Computed values

Q: What does isotropic Eliashberg theory in r2SCAN give for hexagonal In5Sr [P6/mmm]?
A: The Tc (isotropic Migdal–Eliashberg) is 4.7 K.

Task: estimate the r2SCAN result for tetragonal Fe8Ir [I4/mmm].
Answer: mean interband contribution to Im ε between 800 and 2500 nm 34.0, ⟨σ_abs⟩/V over the 700–1350 nm band for a small sphere in H₂O 5.2 μm² per μm³ and ⟨σ_abs⟩/V over the 400–700 nm band for a small sphere in H₂O 14.2 μm² per μm³